Simulation summary

Compound & Symmetry & Case & Theory & Remark & Result \\
\hline
Y$_6$BiO$_{12}$ & R$\bar{3}$ & - & LDA & doubtful: a reported test of magnetic order or of stability may not show what is said of it & mean density of states in a window of roughly ±0.4 eV centred on E$_F$ 0.565 states/eV per atom \\
Ir$_8$Cu$_2$Al$_5$Ga & Amm2 & - & PBEsol & - & mean density of states in a window of roughly ±0.4 eV centred on E$_F$ 0.399 states/eV per atom; mixing energy relative to Ir$_4$CuGa$_3$ and Ir$_4$CuAl$_3$ in the I4/mmm structure 1.783 meV atom⁻¹ \\
Zn$_7$Al & C2/m & neutral Zn vacancy (next to 12 Zn), 32 atoms per supercell & r2SCAN & - & mean density of states in a window of roughly ±0.4 eV centred on E$_F$ 0.307 states/eV per atom \\
Nb & Im-3m & Ba substituting for Nb, 12.5% Ba & vdW-DF3-opt1 & - & mean density of states in a window of roughly ±0.4 eV centred on E$_F$ 1.243 states/eV per atom \\
TiVAl2 & I4/mmm & neutral Ti-on-V antisite, 36-atom cell & r2SCAN & - & mean density of states in a window of roughly ±0.4 eV centred on E$_F$ 0.640 states/eV per atom \\
IrCo2Ni & I-4m2 & neutral Ir vacancy, 32-atom cell & MS-B86bl & - & mean density of states in a window of roughly ±0.4 eV centred on E$_F$ 0.968 states/eV per atom; spin polarization around the Fermi energy -24.55 %; total magnetization of the cell 40.73 μ_B; largest atomic spin magnetic moment 2.063 μ_B \\
LaYBi & I4/mmm & substitutional Sr on the La site, site fraction 1/10 & PBEsol & - & mean density of states in a window of roughly ±0.4 eV centred on E$_F$ 0.970 states/eV per atom \\
CaRu$_2$Ga$_3$ & Cmcm & substitutional Au on the Ru site, site fraction 1/8 & HSE12s & - & mean density of states in a window of roughly ±0.4 eV centred on E$_F$ 0.400 states/eV per atom \\
Nb$_2$Te & C2/m & substitutional I on the Te site (site 2 of 2), site fraction 1/12 & HSEsol & - & mean density of states in a window of roughly ±0.4 eV centred on E$_F$ 0.449 states/eV per atom \\
Mg$_4$Au$_3$As & R$\bar{3}$m & substitutional Zn on the Au site (14-fold site), site fraction 1/12 & PBEsol & - & mean density of states in a window of roughly ±0.4 eV centred on E$_F$ 0.285 states/eV per atom \\
Mg3LaRh8 & Cm & neutral Mg-on-Rh antisite (site 4 of 4), 36-atom cell & SG4 & - & mean density of states in a window of roughly ±0.4 eV centred on E$_F$ 0.873 states/eV per atom \\
CoAg$_4$Cu$_3$ & P3m1 & substitutional Pd on the Ag site (next to 9 Ag and 3 Cu), x_Pd = 25% & MN15-L & - & mean density of states in a window of roughly ±0.4 eV centred on E$_F$ 0.434 states/eV per atom; spin polarization around the Fermi energy -32.25 %; total magnetization of the cell 1.948 μ_B; largest atomic spin magnetic moment 2.196 μ_B \\
Y$_9$Al$_3$SO$_2$ & P$\bar{3}$m1 & - & PBEsol & - & mean density of states in a window of roughly ±0.4 eV centred on E$_F$ 0.593 states/eV per atom; G$_H$ 47.15 GPa; Young's modulus (Voigt–Reuss–Hill average) 119.2 GPa; maximum zone-centre vibrational frequency of the computational cell 436.4 1/cm; mixing energy relative to Y$_3$AlO and Y$_3$AlS in the Pm$\bar{3}$m structure 6.920 meV atom⁻¹; Voigt-Reuss-Hill Poisson ratio ν$_{VRH}$ 0.264 \\
SrCo$_2$O$_3$ & Cmmm & - & PBEsol & doubtful: it relaxed to a cell whose proportions differ from the given one's by over 8% & mean density of states in a window of roughly ±0.4 eV centred on E$_F$ 0.791 states/eV per atom; spin polarization around the Fermi energy -67.69 %; largest atomic spin magnetic moment 1.313 μ_B \\
Y3Ni2AuIn3 & P31m & neutral Ni vacancy, 27-atom cell & r2SCAN & - & mean density of states in a window of roughly ±0.4 eV centred on E$_F$ 0.576 states/eV per atom \\
NiIn$_2$Te$_4$ & I$\bar{4}$ & neutral Te-on-In antisite (site 1 of 2), 35 atoms per supercell & EV93 & - & mean density of states in a window of roughly ±0.4 eV centred on E$_F$ 0.737 states/eV per atom \\
Y2PdGa7 & P4mm & neutral Ga vacancy (site 1 of 5), 30-atom cell & HSE06 & - & mean density of states in a window of roughly ±0.4 eV centred on E$_F$ 0.275 states/eV per atom \\
AuAl & P-6m2 & In substituting for Al, 3.7% In & MS-B86bl & - & mean density of states in a window of roughly ±0.4 eV centred on E$_F$ 0.298 states/eV per atom \\
Ni3Ti-type TiPd$_3$ & - & substitutional Re on the Ti site (site 2 of 2), site fraction 1/12 & PBEsol & - & mean density of states in a window of roughly ±0.4 eV centred on E$_F$ 0.526 states/eV per atom; spin polarization around the Fermi energy 13.76 %; total magnetization of the cell 2.86 μ_B; largest atomic spin magnetic moment 1.279 μ_B \\
SnTe2 & P-3m1 & - & r2SCAN+D3(BJ) & - & mean density of states in a window of roughly ±0.4 eV centred on E$_F$ 0.501 states/eV per atom \\
PtGaGe & F$\bar{4}$3m & neutral Ge-on-Pt antisite, 24 atoms per supercell & SCAN+rVV10 & - & mean density of states in a window of roughly ±0.4 eV centred on E$_F$ 0.291 states/eV per atom \\
VCo3 & Pm-3m & Al substituting for V, 1 in 8 & optB86b-vdW & - & mean density of states in a window of roughly ±0.4 eV centred on E$_F$ 1.113 states/eV per atom \\
Ti$_4$MoCo$_3$ & P4/mmm & substitutional Zr on the Ti site (next to 4 Co, 4 Mo and 6 Ti), site fraction 1/16 & HSE06 & - & mean density of states in a window of roughly ±0.4 eV centred on E$_F$ 0.638 states/eV per atom \\
Ti$_4$NbGa$_3$ & I4/mmm & - & SCAN+rVV10 & - & mean density of states in a window of roughly ±0.4 eV centred on E$_F$ 0.555 states/eV per atom \\